Task: estimate the RPBE result for the Si adatom on Nb/Si-terminated C40 NbSi2(11-20) (ideal cut, lowest-energy termination) (remark: not checked against measurements; this ideal face wouldn't be stable in equilibrium).
Answer: effective formation energy (stoichiometric bulk reference, 300 °C) -0.35 eV